Computed values

compound  case  method  remark  XPS chemical shift of Ta 4f7/2 from the substrate component [eV]
uncovered, distorted (100) face of TaN in its cubic phase  surface Ta atom (bonded to H and 5 N, and to Si of the adsorbate; 0.6 Å below the adsorbate-free surface's top heavy atom; one of 2 alike) beside reacted Si2H6 (split into 2 × SiH3 (on Ta)), coverage 0.65 per nm²  RPBE ΔSCF on r²SCAN+rVV10 geometries  its lab check passed, but had no case like this; the thin slab distorts; the surface is metastable, as it has a lower form; the slab is probably too thin, so it may be 0.4 eV off; other products may be lower  -0.26